Calculated properties

When ErMg3 (Fm-3m) is calculated with GGA-PBEsol (remark: without LO-TO splitting), the highest optical phonon frequency at Γ is 228 cm-1. We ran DFT-LDA on B1 zinc(II) oxide ([001] axis strained uniaxially by -0.5%) and found that its strain energy is 0.117 meV atom⁻¹ and its uniaxial stress (tension positive) is -0.803 GPa. When EuCuGe3 (I4mm) is calculated with MACE-MPA-0 (machine-learned potential), the GH is 24.96 GPa, the polycrystalline Young's modulus (Hill) is 65.98 GPa, the elastic stiffness c11 is 80.96 GPa, the elastic stiffness c12 is 53.49 GPa, the elastic stiffness c13 is 49.40 GPa and the elastic stiffness c33 is 89.07 GPa. We ran MACE-MPA-0 (machine-learned potential) on MgZn2WAs4 (I-42m) and found that its ΔHf is 0.01 eV atom⁻¹. When Zr2PbGeS6Se2 (Cm) (-0.5% biaxial strain in the (100) plane) is calculated with r2SCAN+D3(BJ), the lattice parameter along the a axis is 14.33 Å, the cell parameter along the b axis is 3.665 Å, the c-axis lattice parameter is 10.76 Å, the mass per unit volume is 4.774 g/cm³, the mean distance to the closest neighbouring atom is 2.385 Å and the shortest Zr–neighbor distance in the first coordination shell is 2.612 Å. We ran DD-r2SCANH on ordered Ga0.25Sc0.75N (C2/m) and found that its calculated electronic band gap is 1.72 eV. When WNiS4 (P2/c) is calculated with GGA-PBEsol, the DOS within ~0.4 eV of EF is 0.596 states/eV per atom. We ran r2SCAN meta-GGA on Hg6MgSe6Te (R3m) and found that its lowest Γ-point phonon frequency excluding acoustic modes (imaginary reported as negative) is 13.43 cm-1, its directionally averaged lattice thermal conductivity κL at 300 K is 0.655 W/mK, its κph(300 K) perpendicular to the c axis is 0.696 W/mK, its c-axis κ_lat at 300 K is 0.572 W/mK and its average lattice thermal conductivity of the isotopically pure crystal at 300 K is 0.657 W/mK. We ran N12 on AuAgK2Te2 (P-6m2) and found that its DOS within ~0.2 eV of EF is 0.031 states/eV per atom, its GH is 14.21 GPa, its polycrystalline Young's modulus (Hill) is 36.16 GPa, its elastic stiffness c11 is 76.58 GPa, its elastic stiffness c12 is 38.99 GPa and its elastic stiffness c13 is 8.53 GPa. When Co2SrO3 (Cmmm) is calculated with WC (remark: doubtful), the maximum spin magnetic moment on a single atom is 1.498 μB. When MnYSi (P4/nmm) is calculated with mBEEF, the magnetic moment per atom is 0.66 μB per atom. When ZnHf5 (P-62m) is calculated with HSE06 hybrid DFT, the DOS within ~0.2 eV of EF is 0.436 states/eV per atom, the GH is 63.54 GPa, the polycrystalline Young's modulus (Hill) is 158.4 GPa, the elastic stiffness c11 is 183.5 GPa, the elastic stiffness c12 is 52.15 GPa and the elastic stiffness c13 is 68.57 GPa.